When PbSi<sub>2</sub>CGe<sub>2</sub> [P3m1] is calculated with PBEsol (remark: without LO-TO splitting), the maximum zone-center phonon frequency (no LO-TO splitting) is 728 cm⁻¹.
We ran r²SCAN on ScTa<sub>3</sub>Zr<sub>2</sub> [P-62m] and found that its density ρ is 10.41 g/cm³, its average nearest-neighbor distance is 3.033 Å, its lattice constant a is 5.278 Å, its lattice parameter c is 5.091 Å and its avg. NN distance at the Ta site (12 neighbors) is 3.071 Å.